{"compound": "Cu", "space_group": "Fm-3m, #225", "system": "ordered alloy with Mn on 1 of 16 Cu sites, neutral Cu15Mn cell of space group Im-3m, uniaxial tension along [110], other stress components relaxed", "method": "RPBE", "Cauchy stress at 1% tensile strain [GPa]": 1.11, "Cauchy stress at 2.5% tensile strain [GPa]": 2.47, "Cauchy stress at 5% tensile strain [GPa]": 3.86, "Cauchy stress at 6.2% tensile strain [GPa]": 4.16, "Cauchy stress at 7.5% tensile strain [GPa]": 4.19, "Cauchy stress at 8.8% tensile strain [GPa]": 4.08}